Computed values

Task: estimate the HSE06 hybrid DFT result for As₄Pd₄Y₃ (Immm).
Answer: electronic DOS in a window of about ±0.4 eV centered on the Fermi energy 0.265 states/eV per atom

Task: estimate the r2SCAN meta-GGA result for Ba₃Fe₂NbS₉ (P3̄m1) (under 0.5 GPa).
Answer: electronic DOS in a window of about ±0.4 eV centered on the Fermi energy 0.429 states/eV per atom, DOS spin polarization near E_F -25.56 % and maximum spin magnetic moment on a single atom 3.485 μB

Q: What does AM05 give for Ag₂FeS₄Si (Pc) (90° spin spiral)?
A: The electronic DOS in a window of about ±0.4 eV centered on the Fermi energy is 0.347 states/eV per atom, the maximum spin magnetic moment on a single atom is 3.227 μB and the relative energy ΔE (FM start = 0) is -8.760 meV per Fe atom.

Task: estimate the GGA-PBEsol result for InAl2NAs2 (P3m1) (on the lattice of InGa2NAs2).
Answer: electronic DOS in a window of about ±0.4 eV centered on the Fermi energy 0.145 states/eV per atom

Q: What does r2SCAN meta-GGA give for AuRhSb₂Ta₁₂ (Pmm2) (+1.6% biaxial strain in (001), no Poisson relaxation)?
A: The electronic DOS in a window of about ±0.4 eV centered on the Fermi energy is 0.781 states/eV per atom, the strain energy is 14.03 meV atom⁻¹ and the average in-plane stress (σ_xx + σ_yy)/2 (tensile > 0) is 7.551 GPa.

Task: estimate the SCAN+rVV10 result for GeNi₈SiY₂ (Immm).
Answer: electronic DOS in a window of about ±0.4 eV centered on the Fermi energy 0.626 states/eV per atom

Task: estimate the HSE06 hybrid DFT result for HfW4Se10 (P-3m1).
Answer: electronic DOS in a window of about ±0.4 eV centered on the Fermi energy 0.309 states/eV per atom

Task: estimate the DFT-LDA result for Al₃NiPt₂ (I4̄2d).
Answer: electronic DOS in a window of about ±0.4 eV centered on the Fermi energy 0.571 states/eV per atom

Task: estimate the SOGGA result for Ag₆InNi₃Sb (Cm).
Answer: electronic DOS in a window of about ±0.4 eV centered on the Fermi energy 0.540 states/eV per atom

Task: estimate the N12 result for Mo₂PtSe₈Ti (P2/m) (under 2 GPa).
Answer: electronic DOS in a window of about ±0.4 eV centered on the Fermi energy 0.657 states/eV per atom

Task: estimate the HSE06 hybrid DFT result for O₉V₄ (Pnma) (remark: doubtful: the cell isn't fully relaxed).
Answer: electronic DOS in a window of about ±0.4 eV centered on the Fermi energy 0.054 states/eV per atom, DOS spin polarization near E_F 99.99 % and maximum spin magnetic moment on a single atom 1.089 μB

Q: What does N12 give for Au₂B₂CU (I4/mmm)?
A: The electronic DOS in a window of about ±0.4 eV centered on the Fermi energy is 0.977 states/eV per atom and the maximum spin magnetic moment on a single atom is 2.284 μB.

Task: estimate the HISS result for AlLuPd (Pnma) (ε = +3% along [001], all other strain components zero).
Answer: electronic DOS in a window of about ±0.4 eV centered on the Fermi energy 0.331 states/eV per atom, strain energy 7.105 meV atom⁻¹ and uniaxial normal stress (compression negative) 3.860 GPa

Q: What does HSE06+D3(BJ) give for HfZrTi2Te8 (P2/m) (-0.75% uniaxial strain along [100])?
A: The electronic DOS in a window of about ±0.4 eV centered on the Fermi energy is 0.249 states/eV per atom.

Q: What does WC give for Ga₂HfMg₂Rh₂Zr (P4̄m2) (ordering with P4̄m2 symmetry, 33% of pairs unlike)?
A: The electronic DOS in a window of about ±0.4 eV centered on the Fermi energy is 0.425 states/eV per atom.

Task: estimate the SCAN+rVV10 result for AgBiNi₃Pd₃ (Amm2) (spin-paired calculation).
Answer: electronic DOS in a window of about ±0.4 eV centered on the Fermi energy 1.115 states/eV per atom

Q: What does GGA-PBEsol give for Co₆FeGa₃ (P2₁/m)?
A: The electronic DOS in a window of about ±0.4 eV centered on the Fermi energy is 0.851 states/eV per atom, the DOS spin polarization near E_F is -41.56 %, the Hill shear modulus is 76.76 GPa, the E_Hill is 204.4 GPa, the maximum spin magnetic moment on a single atom is 2.762 μB and the VRH Poisson's ratio is 0.332.

Task: estimate the r²SCAN+D3(BJ)-ATM result for C₈H₆N₂O₂Te₄ (P1̄).
Answer: electronic DOS in a window of about ±0.4 eV centered on the Fermi energy 0.089 states/eV per atom

Q: What does GGA-PBEsol give for ZrFeCoSi (P4222)?
A: The electronic DOS in a window of about ±0.4 eV centered on the Fermi energy is 0.818 states/eV per atom.

Q: What does optPBE-vdW give for GeNiRhSi₃ (Pm) (remark: doubtful: the average over energy may be far from the value at the Fermi level itself, and can even change the other way)?
A: The electronic DOS in a window of about ±0.4 eV centered on the Fermi energy is 0.263 states/eV per atom.

Q: What does PBEsol+SOC give for FeZn6Ga6 (C2/m)?
A: The electronic DOS in a window of about ±0.4 eV centered on the Fermi energy is 0.449 states/eV per atom, the maximum spin magnetic moment on a single atom is 0.911 μB and the largest magnitude of the atomic orbital moment μ_L is 0.053 μB.

Q: What does r²SCAN+rVV10 give for Ge₃Pd₂Sc₂ (Cmcm)?
A: The electronic DOS in a window of about ±0.4 eV centered on the Fermi energy is 0.438 states/eV per atom.

Q: What does r2SCAN meta-GGA give for GaPbPt₁₀ (Pmmm)?
A: The electronic DOS in a window of about ±0.4 eV centered on the Fermi energy is 0.767 states/eV per atom, the Hill shear modulus is 47.47 GPa, the E_Hill is 133.1 GPa, the VRH Poisson's ratio is 0.402, the v_L (polycrystal) is 3.850 km/s and the v_t (polycrystal) is 1.560 km/s.

Q: What does HSE06+D3(BJ) give for Ti4Se6TeS (P1)?
A: The electronic DOS in a window of about ±0.4 eV centered on the Fermi energy is 0.154 states/eV per atom.